First-principles data

r2SCAN meta-GGA gives Ba2Pd6AuP (space group C2/m, #12) a product of resistivity and electron mean free path along the least favourable axis of 71.2 ×10⁻¹⁶ Ω m². r2SCAN meta-GGA predicts that VWFe2 (space group P4/mmm, #123) has a product of resistivity and electron mean free path along the least favourable axis of 13.0 ×10⁻¹⁶ Ω m² and a charge-current spin polarization P_j of 7 %. r2SCAN meta-GGA predicts that SrAl2SnSi (space group P3m1, #156) has a product of resistivity and electron mean free path along the least favourable axis of 152 ×10⁻¹⁶ Ω m². r2SCAN meta-GGA gives YAu7Zn5 (space group Imm2, #44) a product of resistivity and electron mean free path along the least favourable axis of 16.1 ×10⁻¹⁶ Ω m². r2SCAN meta-GGA predicts that Ti2AlC MAX phase (space group P63/mmc, #194) has a product of resistivity and electron mean free path along the least favourable axis of 53.4 ×10⁻¹⁶ Ω m². r2SCAN meta-GGA gives ZrTi2CuN (space group P4/mmm, #123) a product of resistivity and electron mean free path along the least favourable axis of 21.9 ×10⁻¹⁶ Ω m². r2SCAN meta-GGA gives Y3Au7Al4 (space group C2/m, #12) a product of resistivity and electron mean free path along the least favourable axis of 29.2 ×10⁻¹⁶ Ω m². r2SCAN meta-GGA predicts that Sc2MgAu4Sn (space group R-3m, #166) has a product of resistivity and electron mean free path along the least favourable axis of 16.1 ×10⁻¹⁶ Ω m². r2SCAN+rVV10 gives La4CSe2S (space group P2/m, #10) a product of resistivity and electron mean free path along the least favourable axis of 36.1 ×10⁻¹⁶ Ω m². r2SCAN meta-GGA predicts that TiTa2W3 (space group P4/mmm, #123) has a product of resistivity and electron mean free path along the least favourable axis of 7.60 ×10⁻¹⁶ Ω m². r2SCAN meta-GGA predicts that YGe (space group Pnma, #62) has a product of resistivity and electron mean free path along the least favourable axis of 51.1 ×10⁻¹⁶ Ω m². r2SCAN meta-GGA gives Ca2PtGe3 (space group Cm, #8) a product of resistivity and electron mean free path along the least favourable axis of 68.4 ×10⁻¹⁶ Ω m².